Calculated properties

| formula | symmetry | method | shortest bond length from Mo to its first coordination sphere [Å] | longest Mo bond length in the first coordination shell [Å] |
|---|---|---|---|---|
| W5Mo4 | C2/m, no. 12 | r2SCAN meta-GGA | 2.733 | 2.749 |
| Mo2ZnMgO8 | P2, no. 3 | r2SCAN meta-GGA | 1.776 | 1.888 |
| WMoSSe3 | P21/m | r2SCAN+D3(BJ) | 2.412 | 2.538 |
| Ta4Mo3 | C2/m | r2SCAN meta-GGA | 2.732 | 2.838 |
| Mo3Nb2Se10 | Cm, no. 8 | r2SCAN+D3(BJ) | 2.517 | 2.555 |